Calculated properties

Task: estimate the r2SCAN+D3(BJ)-ATM+SOC result for yttrium incorporated on the lanthanum sublattice in Au1 La1 S2 (space group Pbcm, orthorhombic) (1 out of 8).
Answer: substitution energy E_sub 0.60 eV